DFT results

When a surface O atom (bonded to 3 Zn, and to Ga of the adsorbate; 1.7 Å below the adsorbate-free surface's top heavy atom) beside reacted GaEt3 (split into C4H10Ga (on O) and C2H5 (on Ga)) on clean a-InGaZnO4 slab (at a coverage of 0.86/nm²) is calculated with r²SCAN on r²SCAN+rVV10 geometries (remark: one small patch, and a learned potential made the glass; other products may be lower), the Bader charge of O (ground state) is -1.26 e and the Bader charge of O (with the core hole, counting its charge) is -0.80 e.